crystal & symmetry & system & theory & remark & result \\
\hline
GaZrCN & R3m, no. 160 & - & MACE-MPA-0 (machine-learned potential) & - & minimum optical phonon frequency ω$_{min}$ at the Γ point (imaginary modes negative) 72.88 1/cm \\
Ga$_3$AlAs$_3$Bi & R3m, no. 160 & - & PET-MAD-S 1.6 (machine-learned potential) & metallic, and in good metals electrons carry most of the heat; the lattice part leaves out scattering by electrons, so may be too high & minimum optical phonon frequency ω$_{min}$ at the Γ point (imaginary modes negative) 39.74 1/cm; Tr(κ$_L$)/3 at 300 K 13.94 W/m·K; κ$_{lat}$ ⊥ c at 300 K 17.85 W/m·K; κ$_L$ along the c axis at 300 K 6.108 W/m·K; direction-averaged lattice contribution to the thermal conductivity at 300 K with every element isotopically pure 14.12 W/m·K \\
lithium tin arsenide (LiSnAs) & R$\bar{3}$m, no. 166 & (10$\bar{1}$0) biaxial strain, ε = -1% & PET-OMAD-S (machine-learned potential) & - & minimum optical phonon frequency ω$_{min}$ at the Γ point (imaginary modes negative) 64.86 1/cm \\
zirconium indium nitride (Zr$_3$InN) & Pm$\bar{3}$m, no. 221 & - & DFT-PBEsol & - & minimum optical phonon frequency ω$_{min}$ at the Γ point (imaginary modes negative) 137.8 1/cm \\
CaSb$_2$HfO$_6$ & R3, no. 146 & - & DFT-PBEsol & - & minimum optical phonon frequency ω$_{min}$ at the Γ point (imaginary modes negative) 60.49 1/cm; ⟨ε$_∞$⟩ 4.438; zero-frequency electronic refractive index (directional average) 2.107 \\
ordered Ga$_{0.75}$Al$_{0.25}$As$_{0.75}$Sb$_{0.25}$ & R3m, no. 160 & - & GAM & - & minimum optical phonon frequency ω$_{min}$ at the Γ point (imaginary modes negative) 41.71 1/cm \\
silver antimonide (Ag$_3$Sb) & Pmmn, no. 59 & under biaxial strain of +2.25% in the (010) plane, other dimensions fixed & DFT-r2SCAN & - & minimum optical phonon frequency ω$_{min}$ at the Γ point (imaginary modes negative) 38.54 1/cm \\
Ga$_4$NP$_2$As & Pmm2, no. 25 & constrained to the Ga$_4$NP$_2$Sb lattice & DFT-HSE06 & - & minimum optical phonon frequency ω$_{min}$ at the Γ point (imaginary modes negative) 76.54 1/cm \\